According to PET-OMAD-S (machine-learned potential), the neutral C interstitial (C_i) in orthorhombic Pd13Cu3 (No. 38) (32-atom supercell, Pd-rich conditions) has an E_form of 0.66 eV.
At the optPBE-vdW level, As substituting for Si (As_Si) (next to 3 Co and 1 Ni) in rhombohedral TaCoNiSi3 (No. 160) (substitution level 1/12) (remark: doubtful: it includes the strain energy of another functional's geometry) shows a substitution energy E_sub of 0.74 eV.
At the DFT-PBEsol level, a neutral Mn-on-Co antisite (Mn_Co) (next to 3 Ga and 5 Mn) in trigonal Mn2Co3Ga (No. 164) (36-atom host supercell) (remark: doubtful) shows a mean radial displacement of the defect's first coordination shell (positive outward) of 0.018 Å and a max. displacement of host atoms of 0.053 Å.
According to HISS, the neutral H interstitial (H_i) in tetragonal La2AlGe2 (No. 127) (30-atom host supercell) has an electronic DOS in a window of about ±0.4 eV centered on the Fermi energy of 0.380 states/eV per atom.
According to DFT-HSE06, Ga substituting for Mg (Ga_Mg) (site 3 of 3) in trigonal Mg3Hg2ZnTe6 (No. 156) (substitution level 1/9) has a computed E_LUMO − E_HOMO of 0.000 eV.
According to DFT-r2SCAN, Al substituting for Cd (Al_Cd) in stannite-type Cu2CdSnTe4 (substitution level 1/4) has a substitution energy E_sub of 0.32 eV.
At the vdW-DF3-opt2 level, tetragonal CuAl5 (No. 123) shows an electronic DOS in a window of about ±0.2 eV centered on the Fermi energy of 0.369 states/eV per atom.
According to DFT-r2SCAN, La4BiP2Te (P2/m) has a volume per atom of 31.4 Å³/atom.